## Ti5Ru3Ga2 in P3m1
r2SCAN results
formation energy per atom: -0.25 eV atom⁻¹

## HfPt₂S₃Se₃ in No. 156
HSE06+D3(BJ) results
remark: doubtful: it includes the strain energy of another functional's geometry
formation energy per atom: -0.82 eV atom⁻¹

## HfZr₂VN₄ in No. 8
HSE06 results
remark: doubtful: it includes the strain energy of another functional's geometry
formation energy per atom: -1.71 eV atom⁻¹

## HfTi₂Se₆ in No. 163
HSE06+D3(BJ) results
remark: doubtful: it includes the strain energy of another functional's geometry
formation energy per atom: -1.34 eV atom⁻¹

## HgMoF6 in Fm-3m
rev-vdW-DF2 results
formation energy per atom: -2.16 eV atom⁻¹

## Pt4GeSe5 in R-3m
SOGGA results
remark: doubtful: it includes the strain energy of another functional's geometry
formation energy per atom: -0.07 eV atom⁻¹

## HgInTeI in No. 156
MACE-MPA-0+D3(BJ) (machine-learned potential) results
formation energy per atom: -0.39 eV atom⁻¹

## La₃Ru₂Ga₃ in No. 12
MS-PBEl results
remark: doubtful: it includes the strain energy of another functional's geometry
formation energy per atom: -0.51 eV atom⁻¹

## HgPt₅Pd₂ in No. 139
r2SCAN results
formation energy per atom: -0.01 eV atom⁻¹

## PAsTe3 in P21/m
PET-OMat-S (machine-learned potential) results
formation energy per atom: 0.09 eV atom⁻¹

## ZnAl2ZrN4 in Pm
rev-vdW-DF2 results
remark: doubtful: it includes the strain energy of another functional's geometry
formation energy per atom: -1.25 eV atom⁻¹

## Cd₃Hg₃S₂Te₄ in No. 156
HSE06 results
remark: doubtful: it includes the strain energy of another functional's geometry
formation energy per atom: -0.40 eV atom⁻¹

## Mg₂Zn₅STe₆ in No. 8
PET-MAD-S 1.6 (machine-learned potential) results
formation energy per atom: -0.77 eV atom⁻¹

## Hf₄CrCN₄ in No. 107
r2SCAN results
formation energy per atom: -1.63 eV atom⁻¹

## Nb₂C in No. 164
MS1 results
remark: doubtful: it includes the strain energy of another functional's geometry
formation energy per atom: -0.50 eV atom⁻¹
lab value: Nb2C (α, orthorhombic): formation enthalpy = -186.3 kJ/mol

## C₆Cl₃F₃ in No. 15
PET-MAD-S 1.6 (machine-learned potential) results
remark: doubtful: it includes the strain energy of another functional's geometry
formation energy per atom: -0.56 eV atom⁻¹

## TaNbW₄ in No. 12
PET-MAD-S 1.6 (machine-learned potential) results
formation energy per atom: -0.06 eV atom⁻¹

## KIn2GaI4 in P2/m
PBEsol results
formation energy per atom: -0.77 eV atom⁻¹

## CaSnO₃ in No. 140
SevenNet-0 (machine-learned potential) results
formation energy per atom: -2.22 eV atom⁻¹

## CdZn₇O₈ in No. 156
HSE06 results
formation energy per atom: -1.47 eV atom⁻¹

## Cs₂PdBi₂ in No. 63
PBEsol results
formation energy per atom: -0.40 eV atom⁻¹

## Ir6GaAl5 in Cmmm
HSE06 results
remark: doubtful: it includes the strain energy of another functional's geometry
formation energy per atom: -1.06 eV atom⁻¹

## Ba3Ga4Sn2 in C2/m
SevenNet-l3i5 (machine-learned potential) results
formation energy per atom: -0.56 eV atom⁻¹

## HfVNb₂N₂ in No. 38
HSE06 results
formation energy per atom: -0.96 eV atom⁻¹